At the r²SCAN level, the (11-20) surface of IrCu (R-3m) (8.0 Å film) shows a mean NN distance of 2.555 Å, a geometric slab thickness excluding atomic radii of 6.500 Å and a shortest interatomic distance of 2.529 Å. According to HSE06, an In-on-Ge substitution (InGe) (site 3 of 5) in Ge5Si (No. 164) (doped with 10% indium) (remark: doubtful) has a total spin moment per cell of 0.000 μ_B and a maximum spin magnetic moment on a single atom of 0.000 μ_B. At the r2SCAN+rVV10 level, marcasite-type RuP2 (No. 58) shows a calculated direct gap E_g,dir of 1.156 eV. At the WC level, the (11-20) surface of CdZnTe2 (P3m1) (9.0 Å film) (remark: doubtful: it includes the strain energy of another functional's geometry) shows a γ_surf of 0.2 J/m2.